Calculated properties

Task: estimate the r²SCAN+rVV10 result for the clean Ag(100) surface after uptake of 9.0 F atoms/nm² (1.33 nm² cell) (remark: from a provisional projection).
Answer: mean F-Ag ICOHP for added F bonded to 4 Ag -0.70 eV and ICOBI bond index of the F–Ag bonds, averaged over added F with Ag coordination number 4 0.09